- alpha-cristobalite SiO2 (101) surface, single silanol coverage 4.9 /nm², reaction O-SiH(NMe2)2* + H → O-Si(NMe2)2* + H2 (hydrogen abstraction by a radical; following O-H* + SiH(NMe2)3 → O-SiH(NMe2)2* + HNMe2; the grafted Si is bonded to one O of the surface), 1.63 nm² cell: r2SCAN+rVV10 (remark: not checked against measurements) activation barrier from the adsorbed state 0.01 eV, apparent activation energy (TS relative to the separated reactants) -0.04 eV, ΔE‡_rev (adsorbed products) 0.55 eV, effective energy barrier including the desorption step (largest climb from any state to any later state) 0.04 eV
- β-Si3N4(0001) with 6.0 OH and 6.0 NH per nm², reaction N-H* + Hf(OtBu)4 → N-Hf(OtBu)3* + tBuOH (Hf(OtBu)4 = tetrakis(tert-butoxo)hafnium), 1.50 nm² cell: r2SCAN+rVV10 (remark: this method missed its lab check on barriers; a higher saddle may lie on the way; the slab has a lower form) E_a from the adsorbed state 1.65 eV, apparent barrier (transition state vs. separated reactants) 0.57 eV
- H-covered 4H-SiC(000-1) with bilayer steps, reaction H* + H* → H2(g) (recombinative desorption) at two neighbouring atoms of a step's edge (Si-H and Si-H), 2.62 nm² cell: rev-vdW-DF2//r2SCAN+rVV10 (remark: r2SCAN+rVV10 missed its lab check on barriers; a spin crossing wasn't calculated) ΔE‡ 2.96 eV, ΔE‡_rev (adsorbed products) -0.05 eV, effective energy barrier including the desorption step (largest climb from any state to any later state) 3.07 eV
- Si0.5Ge0.5(100)-(2×1):Cl (one Cl per dimer atom), etch step (*Ge)(*Si)GeCl2 + HCl(g) → (*Si)GeCl3 + *GeH (HCl breaking the Ge-Ge back bond; once the site has reacted with 1 HCl), at the Ge that starts bonded to Cl at 2.17, Cl at 2.18, Si at 2.41 and Ge at 2.45 Å, whose 2.45 Å bond breaks, 1.22 nm² cell: rev-vdW-DF2//r2SCAN+rVV10 (remark: r2SCAN+rVV10 missed its lab check on barriers; includes the strain of a crowded layer; one random arrangement of the alloy) energy barrier from the adsorbed reactants to the transition state 1.58 eV, E(TS) − E(separated reactants) 1.40 eV, ΔE‡_rev 1.34 eV, overall activation barrier ΔE‡ (largest uphill difference between any state and a subsequent one) 1.58 eV
- Si(001)-(2×1)-Br surface, reaction H2(g) + Br* → H* + HBr(g) (exchange with a surface group; the two bonds swap partners) at a surface Si atom, 2.36 nm² cell: ωB97M-V//r2SCAN+rVV10 with a CCSD(T) cluster correction (remark: not checked against measurements) activation barrier from the adsorbed state 2.18 eV, apparent activation energy (TS relative to the separated reactants) 2.14 eV, ΔE‡_rev (adsorbed products) 1.55 eV
- W (110), bare, reaction aniline → C6H6N* + H* (by C-H scission), 1.13 nm² cell: RPBE//r2SCAN+rVV10 (remark: r2SCAN+rVV10 missed its lab check on barriers) E_a from the adsorbed state 0.90 eV, apparent barrier (transition state vs. separated reactants) -0.43 eV
- (10-14) facet of MgCl2, ligand transfer Cl* + H(Me2amd) → Me2amd* + HCl (Me2amd = N,N'-dimethylacetamidinate), which hands Me2amd to a top Mg atom (originally bonded to 5 Cl), 1.56 nm² cell: ωB97M-V//r2SCAN+rVV10 (remark: r2SCAN+rVV10 missed its lab check on barriers; a lower path may exist; the saddle may be that of another motion) intrinsic activation energy (relative to the adsorbed reactant) 2.17 eV, energy of the transition state relative to the isolated reactants 0.66 eV, barrier for the reverse step, starting from the adsorbed products 0.33 eV
- non-crystalline Al2O3, reaction Al-O + CH3OH → Al-OCH3 + H-O of one molecule with one Al-O bond, at one 1.91 Å bond picked as typical, with the attacked Al bonded to 5 O, and the leaving O to 4 Al at angles of 91°, 92° and 156° to the bond: PBE0-D3(BJ) on r2SCAN+rVV10 geometries (remark: barely checked against measurements; a learned potential made the glass; other bonds change too; probably about 0.2 eV too low, to judge by coupled cluster on molecules; the search is unsure in glasses with a metal; the attacked bond doesn't fully break) ΔE‡ relative to the molecule's lowest minimum beside the bond 1.59 eV
- H-covered AlN(000-1) surface, reaction In(CH3)3(g) + H* → In(CH3)2* + CH4(g) (exchange with a surface group; the molecule's C atom bonds to the surface group's H atom, and the rest of the molecule stays on the surface) at a surface N atom, H on three top atoms in four, 1.00 nm² cell: ωB97M-V//r2SCAN+rVV10 (remark: not checked against measurements) activation barrier from the adsorbed state 1.55 eV, apparent activation energy (TS relative to the separated reactants) -0.28 eV, ΔE‡_rev (adsorbed products) 1.26 eV
- otherwise H-covered Ge(110), reaction B2H6(g) → BH3* + BH3(g) (dissociative adsorption) at two bonded surface atoms (bare Ge and bare Ge), 1.36 nm² cell: r2SCAN+rVV10 (remark: this method missed its lab check on barriers; the products lie above the transition state; the saddle covers only part of the step) activation barrier from the adsorbed state 0.45 eV, apparent activation energy (TS relative to the separated reactants) 0.16 eV, effective energy barrier including the desorption step (largest climb from any state to any later state) 1.33 eV
- Cu2O(100) model of the Cu native oxide, with 5.6 bridging OH sites per nm², reaction [C4H9S]* + MoCl5 → Cl* + [C4H9S]MoCl4 at a full inhibitor layer of butanethiol (bound by BuSH + OH* → C4H9S* + H2O; 5.6 per nm²), 1.43 nm² cell: optB88-vdW//r2SCAN+rVV10 (remark: not checked against measurements; a higher saddle may lie on the way; a surface atom is drawn up, over an unknown barrier; from a constrained structure, not a true saddle; includes a rearrangement of the surface; the adsorbed precursor is ionized, so this holds only at about one per cell; the top may be a constrained point on the way into the layer) E_a from the adsorbed state 3.16 eV
- amorphous HfO2 surface with an OH density of 6.7 nm⁻², reaction C5H7O2* + H* → Hacac at a full inhibitor layer of acetylacetone (enol) (bound by Hacac + OH* → C5H7O2* + H2O; 3.3 per nm²), 1.19 nm² cell: optB88-vdW//r2SCAN+rVV10 (remark: r2SCAN+rVV10 missed its lab check on layers' densities and losses; one patch of a glass that a learned potential made) energy barrier to reaction 1.41 eV, reaction energy with products adsorbed 0.94 eV, reaction energy ΔE, products fully separated 2.61 eV, gaseous product desorption energy 1.67 eV